First-principles data

According to PBEsol, B20 CoSi (P213) (-2.4% uniaxial strain along [110]) has a strain energy of 6.613 meV atom⁻¹ and an axial stress under uniaxial loading (tensile positive) of -8.477 GPa.
At the GAM level, CoSb2-type iridium pernitride (-1.5% strain applied along the [100] axis) shows a strain energy of 4.233 meV atom⁻¹ and an axial stress under uniaxial loading (tensile positive) of -9.347 GPa.